Calculated properties

crystal	space group	system	method	result	expt.
CaAgI₃	P3̄m1, No. 164	-	r2SCAN with spin-orbit coupling	spin splitting at the valence edge in r2SCAN 0.000 meV; Rashba coefficient of the valence edge in r2SCAN 0.00 eV Å; spin splitting at the conduction edge in r2SCAN 0.000 meV; Rashba coefficient of the conduction edge in r2SCAN 0.00 eV Å; valley splitting of the valence edge in r2SCAN 0.000 meV	-
GdNi	Pm3̄m, No. 221	-	r2SCAN	density 9.21 g/cm³; energy above competing phases 74 meV/atom; cohesive energy 4.58 eV/atom; states at Fermi level 0.69 per eV per atom	GdNi (CrB type, Cmcm): density 8705 kg/m³ (polycrystal)
CdCl2-type nickel(II) bromide	-	-	r2SCAN	net moment 0.00 μB per atom	-
CuNiO₂	I4₁/amd, No. 141	-	r2SCAN	energy of formation -0.88 eV per atom	-
TaNi4P2	P42/mnm	-	PBE	density 9.57 g/cm³; energy above competing phases 1 meV/atom; cohesive energy 5.46 eV/atom; states at Fermi level 0.68 per eV per atom	-
ordered Ga₂Se₀.₅S₂.₅	Pmm2, No. 25	gap: HSE06, wavelength: 589, thickness: 500	r2SCAN+rVV10 with independent particles and HSE06's gap	spread of the onset of absorption between polarisations 1.37 eV; absorption coefficient at 589 nm 0.35 per μm; limiting solar efficiency of a film 500 nm thick 11.3 %; electronic permittivity by independent particles 5.86	-
Al₂Se₂S	Imm2, No. 44	-	r2SCAN+rVV10	volume 23.8 Å³ per atom	-
potassium cyanide	P6₃mc, No. 186	-	r2SCAN	energy of formation -0.30 eV per atom	KCN (Fm-3m): formation enthalpy -113 kJ/mol, or -0.39 eV/atom (298 K)